First-principles data

gas-phase reaction Ba(dmap)2 + H2O → Ba(OH)(dmap) + Hdmap, dmap: 1-dimethylamino-2-propoxo by CCSD(T)//PBE0-D3(BJ) (remark: not checked against measurements; the saddle lies below the separated products; the reactants first form a complex; the barrier from the reactants' complex may be much higher) → ΔH^‡ at 298 K for one step, referenced to isolated reactants -74.2 kJ mol⁻¹
the gas-phase abstraction Rh(acac)(cod) + OH → Rh(cyclo[CH2CH2CHCHCH2CHCHCH])(acac) + H2O, acac: acetylacetonate, cod: 1,5-cyclooctadiene by PW6B95-D3(BJ)//ωB97X-D3(BJ) (remark: the same calculation in ωB97M-V missed its lab check on activation energies) → doublet TS enthalpy relative to isolated reactants (T = 298 K) -29.5 kJ mol⁻¹
gas-phase reaction AlH2Et → AlH + C2H6 by r2SCAN-D4//PBE0-D3(BJ) (remark: not checked against measurements) → one-step enthalpy of the transition state relative to the reactants at 298 K 215.1 kJ mol⁻¹
gas-phase reaction InMe2(NHiPr) → InMe2(NH2) + propene by CCSD(T)//PBE0-D3(BJ) (remark: not checked against measurements) → one-step enthalpy of the transition state relative to the reactants at 298 K 271.4 kJ mol⁻¹
gas-phase reaction Cu(dmap)2 → CuH(dmap) + CH3N(CH3)CH2C(CH3)O, dmap: 1-dimethylamino-2-propoxide by ωB97M-V//PBE0-D3(BJ) (remark: this method missed its lab check on main-group barriers; the saddle lies below the separated products) → Eyring activation enthalpy at 298 K (single step) 152.2 kJ mol⁻¹
the gas-phase reaction Al(N(CH3)2)2Cp → Al(CH3NCH2)Cp + HN(CH3)2 by rev-vdW-DF2//PBE0-D3(BJ) (remark: the same calculation in ωB97M-V missed its lab check on main-group barriers; the saddle lies below the separated products) → Eyring activation enthalpy at 298 K (single step) 189.0 kJ mol⁻¹
the gas-phase reaction Si(CH3)2(N(CH3)2)2 + SiH(OSiH3)3 → Si(CH3)2(N(CH3)2)(Si(OSiH3)3) + HN(CH3)2, second reactant: a molecular model of a hydride; surface modeled: silica by PW6B95-D3(BJ)//ωB97X-D3(BJ) (remark: not checked against measurements) → Δ‡H at 298 K (singlet PES, referenced to separated reactants) 180.8 kJ mol⁻¹
gas-phase reaction SiH2F2 → SiF2 + H2 by rev-vdW-DF2//PBE0-D3(BJ) (remark: the same calculation in ωB97M-V missed its lab check on main-group barriers) → Eyring activation enthalpy at 298 K (single step) 316.7 kJ mol⁻¹
the gas-phase protolysis Rh(cod)Cp + CH3OH → Rh(CH3O)(cod) + CpH, cod: 1,5-cyclooctadiene by ωB97M-V//ωB97X-D3(BJ) (remark: this method missed its lab check on activation energies; the saddle lies below the separated products) → Δ‡H at 298 K (singlet PES, referenced to separated reactants) 113.7 kJ mol⁻¹
gas-phase reaction Ti(C5Me5)(OMe)3 + H2O → Ti(OH)(OMe)3 + C5Me5H by r2SCAN-D4//PBE0-D3(BJ) (remark: not checked against measurements; the barrier from the reactants' complex may be much higher) → ΔH^‡ at 298 K for one step, referenced to isolated reactants 85.4 kJ mol⁻¹
the gas-phase insertion Si(CH3)4 + SiH2 → CH3SiH2Si(CH3)2CH3 by CCSD(T)//ωB97X-D3(BJ) (remark: the same calculation in ωB97M-V missed its lab check on activation energies) → Δ‡H at 298 K (singlet PES, referenced to separated reactants) 47.2 kJ mol⁻¹
gas-phase reaction PH2(vinyl) → PH + C2H4 by r2SCAN-D4//PBE0-D3(BJ) (remark: not checked against measurements; the saddle lies below the separated products; the products need a change of spin) → one-step enthalpy of the transition state relative to the reactants at 298 K 184.0 kJ mol⁻¹
gas-phase reaction CH3C(O)OH + cyclo[CH2SiH2CH2SiH2] → CH3SiH2CH2SiH2OC(CH3)O, second reactant: a molecular model of a carbosilane ring of two Si; surface modeled: a low-k organosilicate by CCSD(T)//ωB97X-D3(BJ) (remark: not checked against measurements) → Δ‡H at 298 K (singlet PES, referenced to separated reactants) 103.8 kJ mol⁻¹
gas-phase abstraction Ru(EtCp)2 + H → Ru(cyclo[C(CH2CH2)CHCHCHCH])(EtCp) + H2 by r2SCAN-D4//ωB97X-D3(BJ) (remark: the same calculation in ωB97M-V missed its lab check on activation energies) → doublet TS enthalpy relative to isolated reactants (T = 298 K) 7.6 kJ mol⁻¹
gas-phase reaction Ru(EtCp)2 + HF → Ru(EtCp)F + EtCpH by ωB97M(2)//PBE0-D3(BJ) (remark: not checked against measurements; the saddle lies below the separated products; the barrier from the reactants' complex may be much higher) → ΔH^‡ at 298 K for one step, referenced to isolated reactants 185.0 kJ mol⁻¹
the gas-phase silylation Zn(C2H5)2 + SiH4 → Zn(C2H5)(SiH3) + C2H6 by CCSD(T)//ωB97X-D3(BJ) (remark: not checked against measurements; its basis overbinds saddles with such heavy atoms, so the barrier is probably too low) → Δ‡H at 298 K (singlet PES, referenced to separated reactants) 167.9 kJ mol⁻¹
protolytic elimination of HN(CH$_3$)$_2$ from SiH$_3$N(CH$_3$)$_2$ + CH$_3$OH to form SiH$_3$OCH$_3$ in the gas phase by PW6B95-D3(BJ)//ωB97X-D3(BJ) (remark: the same calculation in ωB97M-V missed its lab check on activation energies) → Δ‡H at 298 K (singlet PES, referenced to separated reactants) 54.9 kJ mol⁻¹
protolytic elimination of HCl from SiCl(CH$_3$)$_3$ + HI to form SiI(CH$_3$)$_3$ in the gas phase by CCSD(T)//ωB97X-D3(BJ) (remark: the same calculation in ωB97M-V missed its lab check on activation energies; its basis overbinds saddles with such heavy atoms, so the barrier is probably too low) → Δ‡H at 298 K (singlet PES, referenced to separated reactants) 158.3 kJ mol⁻¹
gas-phase reaction AlH2(OEt) → AlH + EtOH by PBE0-D3(BJ) (remark: not checked against measurements) → one-step enthalpy of the transition state relative to the reactants at 298 K 280.7 kJ mol⁻¹, ΔS‡ (298 K, 1 bar), one step 3 J/(mol K)
gas-phase reaction Y(MeCp)3 + HF → Y(MeCp)2F + MeCpH by PBE0-D3(BJ)//ωB97M-V (remark: not checked against measurements; the reactants first form a complex; the barrier from the reactants' complex may be much higher) → ΔH^‡ at 298 K for one step, referenced to isolated reactants -37.6 kJ mol⁻¹
gas-phase ligand exchange SiH2Cl2 + SiH2Cl2 → SiHCl3 + SiH3Cl by CCSD(T)//ωB97X-D3(BJ) (remark: not checked against measurements) → Δ‡H at 298 K (singlet PES, referenced to separated reactants) 181.3 kJ mol⁻¹
gas-phase reaction ZrF4 + H2O → ZrF3(OH) + HF by r2SCAN-D4//PBE0-D3(BJ) (remark: not checked against measurements; the saddle lies below the separated products; the barrier from the reactants' complex may be much higher) → ΔH^‡ at 298 K for one step, referenced to isolated reactants -0.6 kJ mol⁻¹
protolytic elimination of HN(CH$_3$)$_2$ from SiH$_3$N(CH$_3$)$_2$ + N$_2$H$_4$ to form SiH$_3$NHNH$_2$ in the gas phase by ωB97M-V//ωB97X-D3(BJ) (remark: this method missed its lab check on activation energies) → Δ‡H at 298 K (singlet PES, referenced to separated reactants) 92.5 kJ mol⁻¹
gas-phase reaction Te(iPr)2 + NH3 → Te(iPr)(NH2) + C3H8 by PBE0-D3(BJ) (remark: not checked against measurements; the barrier from the reactants' complex may be much higher) → ΔH^‡ at 298 K for one step, referenced to isolated reactants 228.7 kJ mol⁻¹, entropy of activation at 298 K and 1 bar (elementary step, from separated reactants) -142 J/(mol K)